DFT results

## gaseous SiBr2I, name: dibromoiodosilyl radical
ωB97M-V//ωB97X-D3(BJ) results
contribution of silicon 3s atomic orbitals to the molecular orbital holding the excess electron in the relaxed anion: 26 %
contribution of silicon 3p atomic orbitals to the molecular orbital holding the excess electron in the relaxed anion: 26 %
contribution of bromine 4p atomic orbitals to the molecular orbital holding the excess electron in the relaxed anion: 26 %
contribution of iodine 5p atomic orbitals to the molecular orbital holding the excess electron in the relaxed anion: 21 %
root-mean-square radius of the excess electron's orbital at the optimized anion geometry: 2.3 Å

## silicon (100) surface in the 2×1 reconstruction with one chlorine atom bonded to each dimer atom, surface Si atom (bonded to 3 Si, and to O of the adsorbate; 1.9 Å below the adsorbate-free surface's top heavy atom; one of 2 alike) beside reacted Hf(OMe)4 (turned into C4H12Cl2HfO4 (with Cl2 from the slab, on Si)), coverage 0.85 per nm²
r2SCAN ΔSCF on r2SCAN+rVV10 geometries results
remark: its lab check passed, but had no case like this; other products may be lower
silicon 2p3/2 ionisation energy referred to the adsorbate-free surface's vacuum level after calibration against a single measured line: 105.93 eV
EB(Si 2p3/2) − EB(substrate Si 2p3/2): 1.01 eV
initial-state contribution to the Si 2p3/2 core-level shift relative to the substrate peak: 0.72 eV
final-state (screening) contribution to the Si 2p3/2 binding energy shift from the substrate line: 0.29 eV

## germanium (100) surface in the 2×1 reconstruction with one hydrogen atom bonded to each dimer atom, C atom (in C9H24HfN3; bonded to 3 H and N; one of 3 alike) of the adsorbed product of the step Ge-H* + Hf(NEtMe)4 → Ge-Hf(NEtMe)3* + HNEtMe, coverage 0.78 per nm²
r2SCAN ΔSCF on r2SCAN+rVV10 geometries results
remark: not checked against measurements; the product may have lower forms
XPS chemical shift of C 1s referenced to C bonded to 3 H and one N in TEMAHf vapor: -0.58 eV
C 1s core-level shift in the initial-state approximation, referenced to C bonded to 3 H and one N in the free Hf(NEtMe)4 molecule: 1.04 eV
final-state component of ΔBE(C 1s) vs. C bound to 3 H and N in Hf(NEtMe)4(g): -1.62 eV

## gas-phase reaction SiH3CH2CHCH2 → CH2CHCH2 + SiH3
a collision-limit estimate on CCSD(T)//PBE0-D3(BJ) with Lindemann falloff results
remark: not checked against measurements; the program warned about an electronic state
upper bound on the rate constant as log10(k/s⁻¹), 300 °C, 100 Pa N2: -9.4

## HfZrO4 (Cmmm), Sb on Zr's site
HSE results
nearest-neighbour distance dNN of Sb (neighbour: O), charge +1: 1.99 Å
off-center distance of the Sb dopant, charge state +1: 0.01 Å
nearest-neighbour distance dNN of Sb (neighbour: O), charge -1: 2.21 Å
off-center distance of the Sb dopant, charge state -1: 0.00 Å

## rhombohedral LaAlO3 (R-3c), N on O's site, charge +3, atom: O with 1 N at 1.51 Å, 1 Al at 1.96 Å and 3 La at 2.47 to 2.85 Å, 1.5 Å from the defect
HSE06 ΔSCF on r2SCAN geometries results
remark: such values missed their lab check
O 1s core-level shift relative to the perfect crystal: 2.73 eV

## c-BN, interstitial B, charge +2, spin 1/2, about C3v symmetry, nucleus: B with 4 N at 1.53 to 1.60 Å, 2.33 Å from the atom with the most spin, mean of 3 alike
HSE results
remark: this charge is never the stable one; in a test radical the isotropic part was over 25% off the all-electron value
isotropic hyperfine parameter a for ¹¹B: 21.9 MHz
axial part b of the boron-11 hyperfine tensor (where A∥ = a + 2b): 2.53 MHz

## Si dangling bond backed by two C and one N near the nitrided SiO$_2$/4H-SiC(11$\bar{2}$0) interface, 0.6 Å into the 4H-SiC from interface 2, total charge 0, reaction: Si-H + HF → Si-F + H2
r²SCAN results
remark: one path at one site in one model; only H's modes are counted; not checked against measurements
zero-point energy of the transition state minus that of the reactant state, with hydrogen: -0.117 eV
ΔE_ZPE‡ (forward, D): -0.083 eV
zero-point energy correction to the reverse barrier for hydrogen: -0.062 eV
change in reverse barrier height due to zero-point energy, D case: -0.044 eV
zero-point energy of the products minus that of the reactants, with hydrogen: -0.056 eV
ΔE_ZPE (reaction, D): -0.039 eV

## glassy In2O3, O atom (bonded to 3 In; 3.60 Å from the defect) at an O vacancy holding two H (charge 0; as two H on metals; the missing O was bonded to 4 In; nearest metals In at 2.1 Å, In at 2.4 Å, In at 2.7 Å, In at 2.8 Å and In at 3.5 Å)
r²SCAN results
remark: such values missed their lab check; a learned potential made the glass; includes a lasting rearrangement of the glass
¹⁷O quadrupole coupling C_Q (eQV_zz/h): 5.82 MHz
quadrupole asymmetry parameter η: 0.29

## Rh(100) slab, initially bare, with O surface coverage of 7.0 atoms per square nanometre, reaction O(g) → O(surface), 1.15 nm² cell
r2SCAN+rVV10 results
remark: this method missed its lab check; its electronic state is in doubt
ΔEr averaged over coverage from 0 to this value: -4.99 eV

## O + SiHCl3 → OH + SiCl3 (abstraction, gas phase)
ωB97X-D3(BJ) results
triplet-path activation entropy from the free reactants (298 K, 1 bar): -100.5 J/(mol K)
ZPE correction to ΔH‡ (triplet surface, relative to separated reactants): -10.6 kJ mol⁻¹

## amorphous SiO2 with 4.1 OH per nm², C atom (in C12H31MoN4; bonded to N and 3 C; one of 2 alike) of reacted Mo(NtBu)2(NMe2)2 (turned into C12H31MoN4 (with H from the slab, on O)), coverage 0.34 per nm²
r2SCAN on r2SCAN+rVV10 geometries results
remark: one small patch, and a learned potential made the glass; the surface is metastable, as it has a lower form; other products may be lower
Bader atomic charge q(C) in the electronic ground state: 0.44 e
Q_Bader of C (final state, incl. core-hole charge): -0.68 e
increase in the adsorbate's Bader electron population with the core hole (an overestimate of the charge transfer): 0.07
max–min spread in initial-state C 1s chemical shifts among like atoms: 0.26 eV

## the reactant complex of the gas-phase reaction Al(CH3)3 + Si(O)(OSiH3)3 → Al(CH2)(CH3)2 + Si(OH)(OSiH3)3, doublet; second reactant: a molecular model of a non-bridging oxygen, which is an Si-O radical; surface modeled: silica
ωB97X-D3(BJ) results
ΔS with respect to the free reactants at 298 K and 1 bar: -188.7 J/(mol K)
Al–O bond length (additional bond between the reactants): 1.73 Å
Mayer bond order for the additional inter-reactant Al-O bond: 0.98
total Hirshfeld charge of the reactant 1 fragment: 0.34 e
total spin population on the atoms of the first reactant: 0.98

## wurtzite AlN with Sc on 37.5% of the cation sites, stress-free, one quasi-random Al30Sc18N48 cell
GGA-PBEsol results
longitudinal acoustic velocity along c (open circuit): 8.20 km/s

## GaN(0001), with NH2 on three in four of the top Ga atoms and NH3 on the rest, after replacing 8.6 NH2 per nm² by F, reaction NH2(surface) + HF(g) → F(surface) + NH3(g), 1.05 nm² cell
RPBE//r2SCAN+rVV10 results
remark: not checked against measurements; the polar slab has an unscreened field
ΔEr averaged over coverage from 0 to this value: -1.06 eV
average ΔE of reaction over the coverage range from 5.7 per nm² to the present coverage: -0.68 eV

## gaseous NiCl2(NH3), name: amminedichloronickel
CCSD(T)//ωB97X-D3(BJ) results
remark: not checked against measurements; a ground state's spin is unsure
ionization energy (adiabatic): 9.99 eV

## gas-phase dissociative attachment (e + BCl2(NSi2H6) → NSi2H6 + BCl2⁻)
CCSD(T)//ωB97X-D3(BJ) results
remark: not checked against measurements
minimum energy thermochemically required for the reaction at 0 K: 4.45 eV

## amorphous In-Ga oxide (In:Ga = 1:2), In atom (bonded to 6 O; 3.76 Å from the defect) at interstitial H (charge -1; as H on metal; nearest metals Ga at 1.5 Å, Ga at 2.2 Å, Ga at 2.8 Å, Ga at 3.1 Å and Ga at 3.7 Å)
LAK on r2SCAN geometries results
remark: such values missed their lab check, which had only other elements; a learned potential made the glass; usually not the lowest form at this charge; includes a lasting rearrangement of the glass
C_Q(¹¹⁵In): 141 MHz

## dissociation of adsorbed Al(CH3)Cl into adsorbed AlCl and CH3 on the Al-terminated Al3Ta(110) surface
r2SCAN+rVV10//rev-vdW-DF2 results
remark: this method puts whole depositions too far uphill
energy of reaction with all species adsorbed separately: 0.83 eV

## Co(0001) (clean surface), MoO2Cl2 adsorbed on a full inhibitor layer of ethanol (bound by EtOH → C2H5O* + ½ H2; 5.4 per nm²), less one molecule per cell,, 1.47 nm² cell, gas at 10 Pa
transition-state theory on r2SCAN+rVV10 results
remark: not checked against measurements; the reference layer relaxed to a lower form; with estimated vibrations
common logarithm of the fraction of sites occupied by the intact molecule at equilibrium at 400 °C, disregarding reactions: 0.0

## an adlayer of OH on Ru/Si-terminated CsCl-type RuSi(110), 0.97 nm² cell
r2SCAN+rVV10//rev-vdW-DF2 results
remark: not checked against measurements; the surface itself rearranges
mean energy of formation per adsorbate from H2O(g) and H2(g) at 14.4 per nm²: -0.42 eV

## the gas-phase reaction [Y(NHtBu)3]2 → 2 Y(NHtBu)3
a collision-limit estimate on r2SCAN-D4//PBE0-D3(BJ) results
remark: not checked against measurements
upper limit of log10 k∞ (k∞ in s⁻¹) at 200 °C: -6.9
upper limit of log10 k∞ (k∞ in s⁻¹) at 300 °C: -2.2
upper limit of log10 k∞ (k∞ in s⁻¹) at 400 °C: 1.1

## gaseous SeO3⁺, doublet, cation of: selenium trioxide
ωB97X-D3(BJ) results
q_Hirshfeld(Se): 1.02 e
Hirshfeld q_min(O): -0.07 e
maximum O partial atomic charge (Hirshfeld): 0.12 e
Hirshfeld Nα − Nβ for the Se atom: 0.03
lowest Hirshfeld spin population among the oxygen atoms: 0.03
max. Hirshfeld spin on any one O atom: 0.92

## Al-terminated D022 Al3Ti(101) with a flat, clean surface, cut with its top layer 0.87 Å above the next (Ti) layer, primitive surface cell
r2SCAN + Boltzmann transport results
remark: this method missed its lab check on pure metals
1 − p, with p the Fuchs specularity parameter (0 for specular reflection): 0.446
excess resistivity × film thickness per surface, thick-film limit, mean over current directions: 13.52 μΩ cm nm
thickness-normalized surface resistivity contribution, Δρ·t per surface, thick film, [010] current direction: 11.01 μΩ cm nm
thickness-normalized surface resistivity contribution, Δρ·t per surface, thick film, [10-1] current direction: 15.99 μΩ cm nm
degree of diffuse electron scattering 1 - p without relaxation (0 when purely specular): 0.448
resistivity increase due to surface scattering times film thickness, per surface, for thick films with specularity set to zero: 30.28 μΩ cm nm